Calculated properties

At the r2SCAN with half a core hole level, an O atom (of a hydroxyl; neighbours Ga at 1.90 Å (which has 4 O), Zn at 2.14 Å (4 O), Zn at 2.33 Å (4 O); H at 0.989 Å; 0.99 Å from the defect) at interstitial H (charge +1; as a hydroxyl; nearest metals Ga at 2.4 Å, Ga at 2.6 Å, Zn at 2.6 Å, Zn at 2.6 Å and Zn at 2.6 Å) in a-GaZnO (Ga:Zn = 1:1) (1 eV smearing, energy calibration from the experimental ZnO peak position) (remark: such values missed their lab check; a learned potential made the glass; includes a lasting rearrangement of the glass) shows an oxygen K-edge photoabsorption onset (defined by σ reaching 0.25 Mb) of 533.66 eV, an O K-edge XAS centroid (528–548 eV) of 540.21 eV and a position of the only O K-edge absorption peak of 539.3 eV.

At the r2SCAN with half a core hole level, an O atom (neighbours Ga at 1.76 Å (which has 4 O), Ga at 1.79 Å (4 O)) in amorphous InGaZnO4 of low density (5.53 g/cm³) (defect-free, quenched sample 5, 1 eV broadening, energy scale calibrated to ZnO's measured peak) (remark: such values missed their lab check; a learned potential made the glass) shows an oxygen K-edge photoabsorption onset (defined by σ reaching 0.25 Mb) of 531.83 eV, an O K-edge XAS centroid (528–548 eV) of 538.81 eV, a location of the 1st of 2 maxima in the O K-edge absorption cross-section of 534.8 eV and an O K-edge NEXAFS peak energy (2nd peak out of 2) of 536.6 eV.

At the r2SCAN with half a core hole level, an O atom (neighbours Ga at 1.79 Å (which has 4 O), Ga at 1.86 Å (5 O), Ga at 1.95 Å (5 O)) in amorphous Ga2O3 (defect-free, quenched sample 8, 1 eV broadening, energy scale calibrated to ZnO's measured peak) (remark: such values missed their lab check; a learned potential made the glass) shows an oxygen K-edge photoabsorption onset (defined by σ reaching 0.25 Mb) of 533.09 eV, an O K-edge XAS centroid (528–548 eV) of 539.51 eV and a position of the only O K-edge absorption peak of 536.9 eV.

According to r2SCAN with a full core hole, an O atom (neighbours In at 2.08 Å (which has 6 O), In at 2.09 Å (5 O), Zn at 2.15 Å (5 O), Zn at 2.36 Å (5 O)) in a-InZnO (In:Zn = 5:1) (undefected host, quenched structure no. 3, broadening width 1 eV, energies corrected to reproduce the experimental peak in ZnO) (remark: such values missed their lab check; a learned potential made the glass) has an oxygen K-edge photoabsorption onset (defined by σ reaching 0.25 Mb) of 531.29 eV, an O K-edge XAS centroid (528–548 eV) of 538.28 eV, a location of the 1st of 4 maxima in the O K-edge absorption cross-section of 532.9 eV, an O K-edge NEXAFS peak energy (2nd peak out of 4) of 534.5 eV, an energy position of peak 3 of 4 in the O K-edge absorption spectrum of 536.9 eV and an oxygen K-edge absorption peak energy (4th of 4 peaks) of 546.2 eV.

At the r2SCAN with half a core hole level, an O atom (neighbours Ga at 1.83 Å (which has 4 O), In at 2.07 Å (4 O), In at 2.13 Å (6 O)) in a-InGaO (In:Ga = 1:2) (undefected host, quenched structure no. 1, broadening width 1 eV, energies corrected to reproduce the experimental peak in ZnO) (remark: such values missed their lab check; a learned potential made the glass) shows an oxygen K-edge photoabsorption onset (defined by σ reaching 0.25 Mb) of 532.13 eV, an O K-edge XAS centroid (528–548 eV) of 538.61 eV, a location of the 1st of 3 maxima in the O K-edge absorption cross-section of 533.9 eV, an O K-edge NEXAFS peak energy (2nd peak out of 3) of 536.5 eV and an energy position of peak 3 of 3 in the O K-edge absorption spectrum of 540.1 eV.

At the r2SCAN with half a core hole level, an O atom (neighbours Zn at 1.86 Å (which has 3 O), Zn at 1.95 Å (4 O), Zn at 2.02 Å (4 O), Zn at 2.12 Å (5 O); 2.69 Å from the defect) at an O vacancy (charge +2; the missing O was bonded to 1 In and 3 Zn; nearest metals Zn at 2.2 Å, Zn at 2.4 Å, Zn at 2.4 Å, In at 2.6 Å and Zn at 3.1 Å) in a-InZnO (In:Zn = 1:3) (1 eV smearing, energy calibration from the experimental ZnO peak position) (remark: such values missed their lab check; a learned potential made the glass) shows an oxygen K-edge photoabsorption onset (defined by σ reaching 0.25 Mb) of 531.23 eV, an O K-edge XAS centroid (528–548 eV) of 539.25 eV, a location of the 1st of 5 maxima in the O K-edge absorption cross-section of 534.8 eV, an O K-edge NEXAFS peak energy (2nd peak out of 5) of 537.5 eV, an energy position of peak 3 of 5 in the O K-edge absorption spectrum of 540.4 eV and an oxygen K-edge absorption peak energy (4th of 5 peaks) of 543.1 eV.

At the r2SCAN with a full core hole level, an O atom (neighbours Ga at 1.85 Å (which has 4 O), In at 2.07 Å (6 O), In at 2.14 Å (6 O)) in amorphous In-Ga-Zn oxide (In:Ga:Zn = 3:1:1) (defect-free, quenched sample 5, 1 eV broadening, energy scale calibrated to ZnO's measured peak) (remark: such values missed their lab check; a learned potential made the glass) shows an oxygen K-edge photoabsorption onset (defined by σ reaching 0.25 Mb) of 531.96 eV, an O K-edge XAS centroid (528–548 eV) of 538.33 eV, a location of the 1st of 2 maxima in the O K-edge absorption cross-section of 534.7 eV and an O K-edge NEXAFS peak energy (2nd peak out of 2) of 538.5 eV.

According to r2SCAN with half a core hole, an O atom (neighbours Ga at 1.79 Å (which has 4 O), Zn at 1.89 Å (4 O), Zn at 1.98 Å (4 O)) in a-GaZnO (Ga:Zn = 2:1) (undefected host, quenched structure no. 7, broadening width 1 eV, energies corrected to reproduce the experimental peak in ZnO) (remark: such values missed their lab check; a learned potential made the glass) has an oxygen K-edge photoabsorption onset (defined by σ reaching 0.25 Mb) of 532.37 eV, an O K-edge XAS centroid (528–548 eV) of 539.10 eV, a location of the 1st of 2 maxima in the O K-edge absorption cross-section of 536.4 eV and an O K-edge NEXAFS peak energy (2nd peak out of 2) of 546.1 eV.

At the r2SCAN with half a core hole level, a hydroxyl's O at interstitial H (charge +1) in a-InZnO (In:Zn = 1:2) (remark: such values missed their lab check; a learned potential made the glass; some sites aren't minima in HSE06; some sites include a lasting rearrangement of the glass) shows a ⟨E_onset⟩ of O K-edge XAS over the 9 sites bound to 1 In and 2 Zn (σ = 0.25 Mb, 1 eV smearing, energy scale set by the measured ZnO peak) of 533.53 eV, a 6-site average of the K-shell photoabsorption threshold Eth of O in 3-fold Zn coordination (0.25 Mb crossing, 1 eV smearing, calibrated to the experimental ZnO peak position) of 533.75 eV, an E_centroid (O K-edge XAS, 528–548 eV, 1 eV broadening, calibrated to expt. ZnO peak, avg. of 27 sites) of 540.07 eV, an O K-edge absorption centroid (528–548 eV, 1 eV broadening, calibrated to the measured ZnO peak, minimum over 27 sites) of 539.60 eV, a max E_centroid across 27 sites for O K-edge XAS (528–548 eV, 1 eV broadening, calibrated on the measured ZnO peak) of 540.61 eV and an O K-edge centroid scatter (1σ, 27 sites) of 0.27 eV.

According to r2SCAN with a full core hole, the O atom (of those within 4 Å) whose 1s level changes most at an O vacancy (charge 0) in a-InZnO (In:Zn = 1:1) (remark: such values missed their lab check; a learned potential made the glass; some sites may ionize in a larger cell; some sites aren't minima in HSE06; some sites include a lasting rearrangement of the glass) has a ⟨E_onset⟩ of O K-edge XAS over the 7 sites bound to 1 In and 3 Zn (σ = 0.25 Mb, 1 eV smearing, energy scale set by the measured ZnO peak) of 531.82 eV, an E_centroid (O K-edge XAS, 528–548 eV, 1 eV broadening, calibrated to expt. ZnO peak, avg. of 25 sites) of 538.38 eV, an O K-edge absorption centroid (528–548 eV, 1 eV broadening, calibrated to the measured ZnO peak, minimum over 25 sites) of 537.92 eV, a max E_centroid across 25 sites for O K-edge XAS (528–548 eV, 1 eV broadening, calibrated on the measured ZnO peak) of 538.79 eV, an O K-edge centroid scatter (1σ, 25 sites) of 0.23 eV and a mean O K-edge absorption centroid energy of the 10 O atoms bonded to 2 In and 2 Zn (window 528–548 eV, broadening 1 eV, energy scale calibrated to the measured peak of ZnO) of 538.30 eV.